According to OFR2, Sb_Te (site 6 of 6) in HfMo₃Se₂Te₆ (P3m1) (substituted fraction x = 1/24) (remark: doubtful: it includes the strain energy of another functional's geometry) has a ΔE_sub of 0.98 eV.

According to DFT (PBEsol), Sn_Ge in CaLaPd₄Ge₂ (P6̄m2) (substituted fraction x = 1/8) has a ΔE_sub of -0.02 eV.

At the rev-vdW-DF2 level, Si substituting for B (site 2 of 2) in AlB2P3 (P63mc) (1 in 16) (remark: doubtful: it includes the strain energy of another functional's geometry) shows a ΔE_sub of 1.16 eV.

At the DFT (r2SCAN) level, Mo_Hf in HfPdSn (P6₃mc) (substituted fraction x = 1/12) shows a ΔE_sub of 2.83 eV.

According to hybrid DFT (HSE06), Na_Ca in Ca₂SnO₄ (Pbam) (substituted fraction x = 1/8) (remark: doubtful: it includes the strain energy of another functional's geometry) has a ΔE_sub of 5.61 eV.

According to DFT (PBEsol), Ge_As (next to 6 Zr) in HfZr₃Sb₂As₂ (P3m1) (substituted fraction x = 1/8) has a ΔE_sub of 0.85 eV.

According to PET-OMAD-S (machine-learned potential), Bi_Sn (site 3 of 3) in NbSn₃S₇Se (P3m1) (substituted fraction x = 1/9) (remark: doubtful: it includes the strain energy of another functional's geometry) has a ΔE_sub of 1.38 eV.

According to MACE-MPA-0 (machine-learned potential), C_N in Ca₃N (P6₃/mcm) (substituted fraction x = 1/6) has a ΔE_sub of 3.24 eV.

At the hybrid DFT (HSE06) level, Hf_Ti in TiRhZn (P3̄m1) (substituted fraction x = 1/12) shows a ΔE_sub of 0.06 eV.

At the rVV10 level, Bi substituting for Mo in WMoS2Te2 (R3m) (1 in 4) shows a ΔE_sub of 3.76 eV.

At the HSE06+D3(BJ) level, As_Te in SbTeBr (P3m1) (substituted fraction x = 1/9) (remark: doubtful: it includes the strain energy of another functional's geometry) shows a ΔE_sub of 1.05 eV.

According to DFT (r2SCAN), Bi_Se in Zr₃Se₂Te₄ (P3̄m1) (substituted fraction x = 1/8) (remark: doubtful: it includes the strain energy of another functional's geometry) has a ΔE_sub of 2.70 eV.